Relaxed structures from a DFT study of an ordered alloy with Re on 1 of 16 Ru sites in Ru (P63/mmc); neutral Ru15Re cell of symmetry P-6m2, in tension along [0001]

They can include metastable forms, forms that only their symmetry keeps from distorting, and reference structures, such as a clean host or a free molecule. Many lattices were held, and may come from another functional.

The crystal with its guest (Ru15Re), relaxed in r2SCAN with the lattice free:
{"group": "P-6m2", "cell": {"a": 5.414, "c": 8.543}, "sites": [["Re", "1a", 0, 0, 0], ["Ru", "1b", 0, 0, 0.5], ["Ru", "2i", "2/3", "1/3", 0.2508], ["Ru", "3j", 0.5017, 0.0034, 0], ["Ru", "3k", 0.5012, 0.0025, 0.5], ["Ru", "6n", 0.167, 0.3341, 0.2499]]}

The crystal with its guest (Ru15Re), relaxed in r2SCAN with its tensile strain held at 1% and its other strains free:
{"group": "P-6m2", "cell": {"a": 5.402, "c": 8.628}, "sites": [["Re", "1a", 0, 0, 0], ["Ru", "1b", 0, 0, 0.5], ["Ru", "2i", "2/3", "1/3", 0.2508], ["Ru", "3j", 0.5016, 0.0032, 0], ["Ru", "3k", 0.5012, 0.0024, 0.5], ["Ru", "6n", 0.167, 0.3339, 0.2498]]}

The crystal with its guest (Ru15Re), relaxed in r2SCAN with its tensile strain held at 2.5% and its other strains free:
{"group": "P-6m2", "cell": {"a": 5.385, "c": 8.756}, "sites": [["Re", "1e", "2/3", "1/3", 0], ["Ru", "1f", "2/3", "1/3", 0.5], ["Ru", "2h", "1/3", "2/3", 0.251], ["Ru", "3j", 0.1681, 0.3362, 0], ["Ru", "3k", 0.1677, 0.3354, 0.5], ["Ru", "6n", 0.333, 0.1665, 0.2496]]}

The crystal with its guest (Ru15Re), relaxed in r2SCAN with its tensile strain held at 5% and its other strains free:
{"group": "P-6m2", "cell": {"a": 5.361, "c": 8.97}, "sites": [["Re", "1a", 0, 0, 0], ["Ru", "1b", 0, 0, 0.5], ["Ru", "2i", "2/3", "1/3", 0.2513], ["Ru", "3j", 0.5012, 0.0025, 0], ["Ru", "3k", 0.5007, 0.0015, 0.5], ["Ru", "6n", 0.1668, 0.3336, 0.2492]]}

The crystal with its guest (Ru15Re), relaxed in r2SCAN with its tensile strain held at 7.5% and its other strains free:
{"group": "P-6m2", "cell": {"a": 5.342, "c": 9.184}, "sites": [["Re", "1a", 0, 0, 0], ["Ru", "1b", 0, 0, 0.5], ["Ru", "2i", "2/3", "1/3", 0.2517], ["Ru", "3j", 0.5012, 0.0023, 0], ["Ru", "3k", 0.5005, 0.001, 0.5], ["Ru", "6n", 0.1669, 0.3337, 0.2486]]}

The crystal with its guest (Ru15Re), relaxed in r2SCAN with its tensile strain held at 10% and its other strains free:
{"group": "P-6m2", "cell": {"a": 5.326, "c": 9.397}, "sites": [["Re", "1a", 0, 0, 0], ["Ru", "1b", 0, 0, 0.5], ["Ru", "2i", "2/3", "1/3", 0.2523], ["Ru", "3j", 0.5012, 0.0024, 0], ["Ru", "3k", 0.5004, 0.0008, 0.5], ["Ru", "6n", 0.1668, 0.3336, 0.2475]]}

The crystal with its guest (Ru15Re), relaxed in r2SCAN with its tensile strain held at 12.5% and its other strains free:
{"group": "P-6m2", "cell": {"a": 5.301, "c": 9.611}, "sites": [["Re", "1a", 0, 0, 0], ["Ru", "1b", 0, 0, 0.5], ["Ru", "2i", "2/3", "1/3", 0.27], ["Ru", "3j", 0.5015, 0.003, 0], ["Ru", "3k", 0.0032, 0.5016, 0.5], ["Ru", "6n", 0.1664, 0.3328, 0.237]]}

The crystal with its guest (Ru15Re), relaxed in r2SCAN with its tensile strain held at 15% and its other strains free:
{"group": "P-6m2", "cell": {"a": 5.275, "c": 9.824}, "sites": [["Re", "1a", 0, 0, 0], ["Ru", "1b", 0, 0, 0.5], ["Ru", "2i", "2/3", "1/3", 0.2787], ["Ru", "3j", 0.5026, 0.0052, 0], ["Ru", "3k", 0.0043, 0.5022, 0.5], ["Ru", "6n", 0.1654, 0.3308, 0.2289]]}

The crystal with its guest (Ru15Re), relaxed in r2SCAN with its tensile strain held at 8.75% and its other strains free:
{"group": "P-6m2", "cell": {"a": 5.332, "c": 9.29}, "sites": [["Re", "1a", 0, 0, 0], ["Ru", "1b", 0, 0, 0.5], ["Ru", "2i", "2/3", "1/3", 0.2521], ["Ru", "3j", 0.5012, 0.0024, 0], ["Ru", "3k", 0.5005, 0.001, 0.5], ["Ru", "6n", 0.1668, 0.3335, 0.248]]}

The crystal with its guest (Ru15Re), relaxed in r2SCAN with its tensile strain held at 11.08% and its other strains free:
{"group": "P-6m2", "cell": {"a": 5.317, "c": 9.489}, "sites": [["Re", "1a", 0, 0, 0], ["Ru", "1b", 0, 0, 0.5], ["Ru", "2i", "2/3", "1/3", 0.2528], ["Ru", "3j", 0.5012, 0.0024, 0], ["Ru", "3k", 0.5002, 0.0005, 0.5], ["Ru", "6n", 0.1668, 0.3336, 0.2469]]}

The crystal with its guest (Ru15Re), relaxed in r2SCAN with its tensile strain held at 11.79% and its other strains free:
{"group": "P-6m2", "cell": {"a": 5.308, "c": 9.55}, "sites": [["Re", "1a", 0, 0, 0], ["Ru", "1b", 0, 0, 0.5], ["Ru", "2i", "2/3", "1/3", 0.2664], ["Ru", "3j", 0.5015, 0.0029, 0], ["Ru", "3k", 0.0017, 0.5008, 0.5], ["Ru", "6n", 0.1664, 0.3329, 0.2393]]}

The crystal with its guest (Ru15Re), relaxed in r2SCAN with its tensile strain held at 11.44% and its other strains free:
{"group": "P-6m2", "cell": {"a": 5.311, "c": 9.52}, "sites": [["Re", "1a", 0, 0, 0], ["Ru", "1b", 0, 0, 0.5], ["Ru", "2i", "2/3", "1/3", 0.2643], ["Ru", "3j", 0.5014, 0.0029, 0], ["Ru", "3k", 0.0012, 0.5006, 0.5], ["Ru", "6n", 0.1665, 0.3331, 0.2406]]}

The crystal with its guest (Ru15Re), relaxed in r2SCAN with its tensile strain held at 10.54% and its other strains free:
{"group": "P-6m2", "cell": {"a": 5.32, "c": 9.443}, "sites": [["Re", "1a", 0, 0, 0], ["Ru", "1b", 0, 0, 0.5], ["Ru", "2i", "2/3", "1/3", 0.2576], ["Ru", "3j", 0.5014, 0.0028, 0], ["Ru", "3k", 0.5001, 0.0001, 0.5], ["Ru", "6n", 0.1667, 0.3333, 0.2446]]}

The crystal with its guest (Ru15Re), relaxed in PBEsol with the lattice free:
{"group": "P-6m2", "cell": {"a": 5.391, "c": 8.518}, "sites": [["Re", "1a", 0, 0, 0], ["Ru", "1b", 0, 0, 0.5], ["Ru", "2i", "2/3", "1/3", 0.2507], ["Ru", "3j", 0.5014, 0.0028, 0], ["Ru", "3k", 0.5011, 0.0023, 0.5], ["Ru", "6n", 0.1672, 0.3343, 0.2503]]}

The crystal with its guest (Ru15Re), relaxed in PBEsol with its tensile strain held at 1% and its other strains free:
{"group": "P-6m2", "cell": {"a": 5.379, "c": 8.604}, "sites": [["Re", "1a", 0, 0, 0], ["Ru", "1b", 0, 0, 0.5], ["Ru", "2i", "2/3", "1/3", 0.2507], ["Ru", "3j", 0.5013, 0.0026, 0], ["Ru", "3k", 0.5011, 0.0021, 0.5], ["Ru", "6n", 0.1671, 0.3342, 0.2502]]}

The crystal with its guest (Ru15Re), relaxed in PBEsol with its tensile strain held at 2.5% and its other strains free:
{"group": "P-6m2", "cell": {"a": 5.362, "c": 8.731}, "sites": [["Re", "1e", "2/3", "1/3", 0], ["Ru", "1f", "2/3", "1/3", 0.5], ["Ru", "2h", "1/3", "2/3", 0.2509], ["Ru", "3j", 0.1678, 0.3356, 0], ["Ru", "3k", 0.1675, 0.3351, 0.5], ["Ru", "6n", 0.3327, 0.1663, 0.2501]]}

The crystal with its guest (Ru15Re), relaxed in PBEsol with its tensile strain held at 5% and its other strains free:
{"group": "P-6m2", "cell": {"a": 5.339, "c": 8.944}, "sites": [["Re", "1a", 0, 0, 0], ["Ru", "1b", 0, 0, 0.5], ["Ru", "2i", "2/3", "1/3", 0.2511], ["Ru", "3j", 0.501, 0.0019, 0], ["Ru", "3k", 0.5006, 0.0012, 0.5], ["Ru", "6n", 0.1669, 0.3338, 0.2498]]}

The crystal with its guest (Ru15Re), relaxed in PBEsol with its tensile strain held at 7.5% and its other strains free:
{"group": "P-6m2", "cell": {"a": 5.321, "c": 9.157}, "sites": [["Re", "1a", 0, 0, 0], ["Ru", "1b", 0, 0, 0.5], ["Ru", "2i", "2/3", "1/3", 0.2515], ["Ru", "3j", 0.501, 0.002, 0], ["Ru", "3k", 0.5005, 0.001, 0.5], ["Ru", "6n", 0.1669, 0.3338, 0.2493]]}

The crystal with its guest (Ru15Re), relaxed in PBEsol with its tensile strain held at 10% and its other strains free:
{"group": "P-6m2", "cell": {"a": 5.303, "c": 9.37}, "sites": [["Re", "1a", 0, 0, 0], ["Ru", "1b", 0, 0, 0.5], ["Ru", "2i", "2/3", "1/3", 0.2518], ["Ru", "3j", 0.5011, 0.0022, 0], ["Ru", "3k", 0.5005, 0.0011, 0.5], ["Ru", "6n", 0.1668, 0.3336, 0.2485]]}

The crystal with its guest (Ru15Re), relaxed in PBEsol with its tensile strain held at 12.5% and its other strains free:
{"group": "P-6m2", "cell": {"a": 5.278, "c": 9.583}, "sites": [["Re", "1a", 0, 0, 0], ["Ru", "1b", 0, 0, 0.5], ["Ru", "2i", "2/3", "1/3", 0.2678], ["Ru", "3j", 0.5008, 0.0015, 0], ["Ru", "3k", 0.0031, 0.5016, 0.5], ["Ru", "6n", 0.1669, 0.3337, 0.2412]]}

The crystal with its guest (Ru15Re), relaxed in PBEsol with its tensile strain held at 10.63% and its other strains free:
{"group": "P-6m2", "cell": {"a": 5.298, "c": 9.424}, "sites": [["Re", "1a", 0, 0, 0], ["Ru", "1b", 0, 0, 0.5], ["Ru", "2i", "2/3", "1/3", 0.2546], ["Ru", "3j", 0.501, 0.0021, 0], ["Ru", "3k", 0.5001, 0.0003, 0.5], ["Ru", "6n", 0.1668, 0.3336, 0.2472]]}

The crystal with its guest (Ru15Re), relaxed in PBEsol with its tensile strain held at 15% and its other strains free:
{"group": "P-6m2", "cell": {"a": 5.254, "c": 9.796}, "sites": [["Re", "1e", "2/3", "1/3", 0], ["Ru", "1f", "2/3", "1/3", 0.5], ["Ru", "2h", "1/3", "2/3", 0.2775], ["Ru", "3j", 0.1678, 0.3356, 0], ["Ru", "3k", 0.1653, 0.3306, 0.5], ["Ru", "6n", 0.3357, 0.1678, 0.2333]]}

The crystal with its guest (Ru15Re), relaxed in PBEsol with its tensile strain held at 11.25% and its other strains free:
{"group": "P-6m2", "cell": {"a": 5.293, "c": 9.477}, "sites": [["Re", "1e", "2/3", "1/3", 0], ["Ru", "1f", "2/3", "1/3", 0.5], ["Ru", "2h", "1/3", "2/3", 0.2584], ["Ru", "3j", 0.1677, 0.3354, 0], ["Ru", "3k", 0.1665, 0.3331, 0.5], ["Ru", "6n", 0.3331, 0.1665, 0.2455]]}

The crystal with its guest (Ru15Re), relaxed in RPBE with the lattice free:
{"group": "P-6m2", "cell": {"a": 5.475, "c": 8.642}, "sites": [["Re", "1a", 0, 0, 0], ["Ru", "1b", 0, 0, 0.5], ["Ru", "2i", "2/3", "1/3", 0.2508], ["Ru", "3j", 0.5016, 0.0032, 0], ["Ru", "3k", 0.5011, 0.0023, 0.5], ["Ru", "6n", 0.167, 0.3339, 0.2498]]}

The crystal with its guest (Ru15Re), relaxed in RPBE with its tensile strain held at 1% and its other strains free:
{"group": "P-6m2", "cell": {"a": 5.463, "c": 8.729}, "sites": [["Re", "1a", 0, 0, 0], ["Ru", "1b", 0, 0, 0.5], ["Ru", "2i", "2/3", "1/3", 0.2509], ["Ru", "3j", 0.5016, 0.0031, 0], ["Ru", "3k", 0.5011, 0.0021, 0.5], ["Ru", "6n", 0.1669, 0.3338, 0.2496]]}

The crystal with its guest (Ru15Re), relaxed in RPBE with its tensile strain held at 2.5% and its other strains free:
{"group": "P-6m2", "cell": {"a": 5.446, "c": 8.858}, "sites": [["Re", "1e", "2/3", "1/3", 0], ["Ru", "1f", "2/3", "1/3", 0.5], ["Ru", "2h", "1/3", "2/3", 0.251], ["Ru", "3j", 0.1681, 0.3362, 0], ["Ru", "3k", 0.1676, 0.3352, 0.5], ["Ru", "6n", 0.3331, 0.1666, 0.2495]]}

The crystal with its guest (Ru15Re), relaxed in RPBE with its tensile strain held at 5% and its other strains free:
{"group": "P-6m2", "cell": {"a": 5.423, "c": 9.074}, "sites": [["Re", "1a", 0, 0, 0], ["Ru", "1b", 0, 0, 0.5], ["Ru", "2i", "2/3", "1/3", 0.2513], ["Ru", "3j", 0.5012, 0.0024, 0], ["Ru", "3k", 0.5007, 0.0014, 0.5], ["Ru", "6n", 0.1667, 0.3334, 0.249]]}

The crystal with its guest (Ru15Re), relaxed in RPBE with its tensile strain held at 7.5% and its other strains free:
{"group": "P-6m2", "cell": {"a": 5.404, "c": 9.29}, "sites": [["Re", "1e", "2/3", "1/3", 0], ["Ru", "1f", "2/3", "1/3", 0.5], ["Ru", "2h", "1/3", "2/3", 0.2517], ["Ru", "3j", 0.1678, 0.3355, 0], ["Ru", "3k", 0.1672, 0.3343, 0.5], ["Ru", "6n", 0.3333, 0.1666, 0.2482]]}

The crystal with its guest (Ru15Re), relaxed in RPBE with its tensile strain held at 10% and its other strains free:
{"group": "P-6m2", "cell": {"a": 5.389, "c": 9.506}, "sites": [["Re", "1e", "2/3", "1/3", 0], ["Ru", "1f", "2/3", "1/3", 0.5], ["Ru", "2h", "1/3", "2/3", 0.2523], ["Ru", "3j", 0.1679, 0.3357, 0], ["Ru", "3k", 0.167, 0.334, 0.5], ["Ru", "6n", 0.3332, 0.1666, 0.247]]}

The crystal with its guest (Ru15Re), relaxed in RPBE with its tensile strain held at 12.5% and its other strains free:
{"group": "P-6m2", "cell": {"a": 5.364, "c": 9.722}, "sites": [["Re", "1a", 0, 0, 0], ["Ru", "1b", 0, 0, 0.5], ["Ru", "2i", "2/3", "1/3", 0.2686], ["Ru", "3j", 0.5015, 0.0029, 0], ["Ru", "3k", 0.0024, 0.5012, 0.5], ["Ru", "6n", 0.1663, 0.3325, 0.2363]]}

The crystal with its guest (Ru15Re), relaxed in RPBE with its tensile strain held at 15% and its other strains free:
{"group": "P-6m2", "cell": {"a": 5.339, "c": 9.938}, "sites": [["Re", "1a", 0, 0, 0], ["Ru", "1b", 0, 0, 0.5], ["Ru", "2i", "2/3", "1/3", 0.2776], ["Ru", "3j", 0.5024, 0.0047, 0], ["Ru", "3k", 0.0034, 0.5017, 0.5], ["Ru", "6n", 0.1652, 0.3305, 0.229]]}

The crystal with its guest (Ru15Re), relaxed in RPBE with its tensile strain held at 8.75% and its other strains free:
{"group": "P-6m2", "cell": {"a": 5.395, "c": 9.398}, "sites": [["Re", "1a", 0, 0, 0], ["Ru", "1b", 0, 0, 0.5], ["Ru", "2i", "2/3", "1/3", 0.2521], ["Ru", "3j", 0.5012, 0.0024, 0], ["Ru", "3k", 0.5004, 0.0008, 0.5], ["Ru", "6n", 0.1667, 0.3333, 0.2475]]}

The crystal with its guest (Ru15Re), relaxed in RPBE with its tensile strain held at 10.54% and its other strains free:
{"group": "P-6m2", "cell": {"a": 5.382, "c": 9.553}, "sites": [["Re", "1a", 0, 0, 0], ["Ru", "1b", 0, 0, 0.5], ["Ru", "2i", "2/3", "1/3", 0.2587], ["Ru", "3j", 0.5013, 0.0027, 0], ["Ru", "3k", 0.0003, 0.5001, 0.5], ["Ru", "6n", 0.1665, 0.333, 0.2431]]}

The crystal with its guest (Ru15Re), relaxed in RPBE with its tensile strain held at 11.08% and its other strains free:
{"group": "P-6m2", "cell": {"a": 5.378, "c": 9.6}, "sites": [["Re", "1a", 0, 0, 0], ["Ru", "1b", 0, 0, 0.5], ["Ru", "2i", "2/3", "1/3", 0.2617], ["Ru", "3j", 0.5013, 0.0025, 0], ["Ru", "3k", 0.001, 0.5005, 0.5], ["Ru", "6n", 0.1665, 0.3331, 0.2416]]}
